Calculated properties

## WMoO₆ [P4mm, no. 99], Mo_W[0], 32-atom cell, chemical potentials of the pure elements
LDA results
remark: doubtful: it includes the strain energy of another functional's geometry
formation enthalpy: 1.00 eV

## YSc₅N₆ [P3̄m1, no. 164], Liᵢ[0], 36-atom simulation cell
LAK results
average DOS within approximately ±0.4 eV of the Fermi level: 0.072 states/eV per atom

## WMo₂Si₆(0 0 1) surface [C222, no. 21], 13.2 Å thin film
PW91 results
remark: doubtful: it includes the strain energy of another functional's geometry
γ_surf: 1.89 J m-2

## Zr₄GeSb₇ [Pm, no. 6], Sbᵢ[0], 24-atom cell, chemical potentials of the pure elements
r2SCAN results
formation enthalpy: 5.61 eV

## cubic CaTiO3 [Pm-3m]
PET-OMat-S+D3(BJ) (machine-learned potential) results
bulk modulus B: 182 GPa
lab value: CaTiO3 (Pnma): bulk modulus = 179 GPa

## Pt₈Si₃Ge [P4/mmm, no. 123]
PBE results
V/N: 16.1 Å3/atom

## tetragonal LaOCl(1 0 0) surface [P4/nmm, no. 129], 12.4 Å thin film
r2SCAN results
average nearest-neighbor distance: 2.574 angstrom
geometric slab thickness excluding atomic radii: 10.36 angstrom
shortest interatomic distance: 2.264 angstrom

## Cd₂STe [Pmn2₁, no. 31]
PBEsol results
V/N: 29.1 Å3/atom